Calculated properties

We ran RPBE//rev-vdW-DF2 on *CH3CH → *CH3 + *CH on the Al-terminated (110) facet of Al3Ta (remark: not checked against measurements) and found that its ΔEr (each adsorbed species calculated separately) is 0.28 eV.

When SiCl2F* → SiClF* + Cl* on the Si-terminated NbSi2(10-12) surface is calculated with optB88-vdW//rev-vdW-DF2 (remark: not checked against measurements), the ΔEr (each adsorbed species calculated separately) is -0.30 eV.

We ran rev-vdW-DF2 on the SiH3SiH2SiH2_ads → SiH3SiH2_ads + SiH2_ads step on the Ru/Si-terminated surface of CsCl-type RuSi(110) (remark: not checked against measurements; an adsorbate has partly split; a bond is so stretched that an adsorbate may be little more than its pieces) and found that its ΔEr (each adsorbed species calculated separately) is 0.13 eV.

We ran r²SCAN+rVV10//rev-vdW-DF2 on the reaction NH2NH* → NH2N* + H* on Ir(111) (remark: not checked against measurements) and found that its ΔEr (each adsorbed species calculated separately) is 0.26 eV.

We ran rev-vdW-DF2 on the reaction RhCp(CO)2* → RhCp(CO)* + CO* on Si-terminated MnP-type RhSi(011) (axes b < a < c) (remark: this method puts whole depositions too far uphill) and found that its ΔEr (each adsorbed species calculated separately) is -0.68 eV.

We ran HSE06-D3(BJ)//r²SCAN+rVV10 with a ωB97M-V cluster correction on the etch step (*Si)2(*SiH)GeH + H(g) → (*Si)(*SiH)GeH2 + *Si• (H• breaking the Ge-Si back bond, from the Ge side; Ge in place of the reacting Si atom) on Si(100)-(2×1), with one H on each dimer atom (1.18 nm² cell) (remark: not checked against measurements) and found that its reaction energy relative to the separated reactants is -0.79 eV.

We ran rev-vdW-DF2 on the decomposition of adsorbed Ru(C6H6)(chd) to adsorbed Ru(C6H6) and adsorbed 1,3-cyclohexadiene on Ru(10-15) (chd: 1,3-cyclohexadiene) (remark: this method puts whole depositions too far uphill) and found that its ΔEr (each adsorbed species calculated separately) is -2.12 eV.

We ran PBE0-D3(BJ) on r²SCAN+rVV10 geometries on the reaction Al-O + H2S → Al-SH + H-O of one molecule with one Al-O bond in amorphous Al2O3 (lowest found in a search over such bonds) (remark: the same calculation in r2SCAN+rVV10 missed its lab check on reaction energies; a learned potential made the glass; the search is unsure in glasses with a metal; the attacked bond doesn't fully break) and found that its energy of the product minus that of the free molecule plus the empty glass is -0.20 eV.

We ran rev-vdW-DF2 on Mo(acac)2 → Mo(CH3C(O)CHC(CH2)O)(acac) + H (all species adsorbed on Mo(321)) (acac: acetylacetonate) (remark: this method puts whole depositions too far uphill) and found that its ΔEr (each adsorbed species calculated separately) is -0.81 eV.

We ran rev-vdW-DF2 on the reaction BC* → B* + C* on Si-terminated IrSi(011) (axes b < a < c) (remark: not checked against measurements; the surface itself rearranges) and found that its ΔEr (each adsorbed species calculated separately) is 0.97 eV.

We ran RPBE//r²SCAN+rVV10 on the reaction MoCl5 → MoCl4* + Cl* on bare W(110) (1.13 nm² cell) (remark: not checked against measurements) and found that its E(adsorbed products) − E(separated reactants) is -4.21 eV.

When SiH2Br* dissociation to SiH2* and Br* on Mo/Si-terminated t-MoSi2(110) is calculated with optB88-vdW//rev-vdW-DF2 (remark: not checked against measurements), the ΔEr (each adsorbed species calculated separately) is -0.44 eV.

We ran RPBE//rev-vdW-DF2 on surface decomposition of CH3OH* to CH2OH* + H* on the Si termination of tetragonal-phase WSi2(112) (remark: not checked against measurements) and found that its ΔEr (each adsorbed species calculated separately) is -0.51 eV.

When the reaction O-H* + MoO2Cl2 → O-MoO2Cl* + HCl at a full inhibitor layer of 3-hexyne (bound by hexyne + H* → C6H11*; 2.7 per nm²) on amorphous MoO3 with 4.1 OH per nm² (a model of molybdenum's native oxide) (1.46 nm² cell) is calculated with r²SCAN+rVV10 (remark: not checked against measurements; one patch of a glass that a learned potential made; the separated products may be too high), the reaction energy from the separated reactants to the separated products is 0.55 eV.

When the dissociation of adsorbed SiI into adsorbed I and Si on Cu(111) is calculated with r²SCAN+rVV10//rev-vdW-DF2 (remark: not checked against measurements), the ΔEr (each adsorbed species calculated separately) is -0.43 eV.

When the reaction O-H* + O-Zr(NEtMe)3* → (O)2Zr(NEtMe)2* + HNEtMe (later ligand exchange; following O-H* + Zr(NEtMe)4 → O-Zr(NEtMe)3* + HNEtMe; the grafted Zr is bonded to two O of the surface) on monoclinic ZrO2(-111) with a bridging hydroxyl coverage of 4.5 OH/nm² (1.33 nm² cell) is calculated with RPBE//r²SCAN+rVV10 (remark: not checked against measurements), the E_rxn to the isolated products, best site sampled is -0.77 eV and the ΔEr to the adsorbed product state, prior to desorption is -0.05 eV.